Simulation summary

* AgHg2AlTe4 in I-42m, tetragonal: PET-MAD-S 1.6 (machine-learned potential) incompressibility 43 GPa
* K2MgZrSe4 in P2/m, monoclinic: PET-MAD-S 1.6 (machine-learned potential) heat of formation -1.58 eV/atom
* SnZrBr6 in R-3, (11-20) surface, 17.1 Å film: GGA-PBEsol surface energy σ 0.17 J/m2
* MgCd3ZnS3Se2 in Cm, monoclinic: DFT-LDA mh* (harmonic average over directions) 0.276 m_e
* Be4CdTe5 in I-4m2: N12 mh* (harmonic average over directions) 0.320 m_e
* Mg5AgZn2 in Fmmm, orthorhombic: AM05 density of states N(E) averaged over approximately EF ± 0.4 eV 0.315 states/eV per atom
* InGaAlSb3 (010) surface in Amm2, orthorhombic, d_slab = 8.7 Å: HSE electron work function 4.46 eV
* MgCdHg2Se4 in I-42m, tetragonal: GGA-PBEsol C33 59.69 GPa, C44 21.27 GPa, Poisson's ratio (Hill) 0.368
* BaPd2Au4 in I4/mmm, neutral Ba vacancy, 28-atom cell, from the pure elements: GGA-PBEsol (remark: doubtful: two programs disagree under PBEsol) ΔEf 3.85 eV
* CaRuCoSi2 (100) surface in I-4m2, tetragonal, d_slab = 12.0 Å: HSEsol electron work function 4.24 eV
* Hg4SiSe6 in Cc, monoclinic, neutral vacant Se site (site 4 of 6), pure-element reservoirs, 44-atom supercell: rMS-RPBEl (remark: doubtful: it includes the strain energy of another functional's geometry) ΔEf 0.52 eV
* SrCF (010) surface in C2/m, monoclinic, d_slab = 8.1 Å: HSE calculated band gap 4.56 eV
* Ca2ScAg3 in P4/mmm, tetragonal, substitutional Pd impurity at the Ag site (13-fold site), Pd doping level: 8.33%: r²SCAN a-axis lattice constant 3.546 angstrom, c-axis lattice parameter 10.93 angstrom, average bond length at the dopant site (13 nearest neighbors) 3.186 angstrom, change in average atomic volume -0.995 %
* CaBi2O4 (001) surface in C2/m, monoclinic, d_slab = 12.2 Å: HSE surface energy σ 0.19 J/m2
* AsSeCl, neutral As on the Se site in a sheet, 36-atom host supercell: GGA-PBEsol thickness t measured between outermost atomic centres 3.211 angstrom, average displacement of first-nearest-neighbor atoms away from the defect site -0.133 angstrom, maximum displacement of a host atom from its unrelaxed position 0.155 angstrom
* NaYCoWO6 in P21, monoclinic, neutral Y on the W site, 40-atom host supercell: r²SCAN average displacement of first-nearest-neighbor atoms away from the defect site 0.265 angstrom, maximum displacement of a host atom from its unrelaxed position 0.401 angstrom